Calculated properties

* RuPt6Ni in P4/mmm: PBEsol+SOC magnetic moment 0.1 μB/atom
* NbCo6Ni5 in Cmmm: SevenNet-l3i5 (machine-learned potential) lowest optical phonon at the zone centre (negative if imaginary) -96.61 cm⁻¹